Calculated properties

At the r2SCAN level, orthorhombic F$_{12}$Na$_{3}$Ni$_{4}$Tl (Amm2) shows a magnetic moment per atom of 0.00 μ_B/atom.
According to PBE, TaW (Pm-3m) has an average DOS within approximately ±0.2 eV of the Fermi level of 0.731 states/eV per atom, a mean magnitude of the group velocity on the Fermi surface of 6.771 10⁵ m/s, a Hill-averaged shear modulus G$_{H}$ of 71.60 GPa, a Young's modulus (Voigt–Reuss–Hill average) of 195.9 GPa, an energy relative to the Cmmm phase of -35.72 meV per atom and a ν$_{H}$ of 0.368.
At the PBE level, tetragonal BaO$_{3}$Ti (uniaxial strain ∥ [100]: -1%) (remark: doubtful) shows a m$_{e}$* of 0.66 mₑ. Experiment gives BaO3Ti (P4mm) an electron mass of 6.5 m_e (n-type).
At the PBEsol level, orthorhombic BiKO$_{6}$Zr$_{2}$ (Pmm2) (under 7.5 GPa pressure) shows a V/N of 13.6 Å3/atom.